Ag5Au2SnSb (Imm2) / PET-OMat-S (machine-learned potential) / frequency of the lowest Γ-point optical mode (negative values denote imaginary frequencies): 32.00 1/cm
RbKAgSb (P-6m2) / SevenNet-l3i5 (machine-learned potential) / frequency of the lowest Γ-point optical mode (negative values denote imaginary frequencies): 30.18 1/cm
Y3GaAl3P7 (R3m) / PET-MAD-S 1.6 (machine-learned potential) / frequency of the lowest Γ-point optical mode (negative values denote imaginary frequencies): -35.31 1/cm
Rh2Ga2Sn (P-3m1) / DFT-PBEsol / frequency of the lowest Γ-point optical mode (negative values denote imaginary frequencies): 94.17 1/cm
AlPSiS (P3m1) / DFT (LDA) / frequency of the lowest Γ-point optical mode (negative values denote imaginary frequencies): 90.64 1/cm
Mo2Ir3Au3 (Pmmn) / MACE-MPA-0 (machine-learned potential) / frequency of the lowest Γ-point optical mode (negative values denote imaginary frequencies): 62.68 1/cm
Fe3GaC2 (P63/mmc) / PET-OMat-S (machine-learned potential) / frequency of the lowest Γ-point optical mode (negative values denote imaginary frequencies): 53.04 1/cm
HfIrSi (Pnma) / MACE-MPA-0 (machine-learned potential) / frequency of the lowest Γ-point optical mode (negative values denote imaginary frequencies): 83.94 1/cm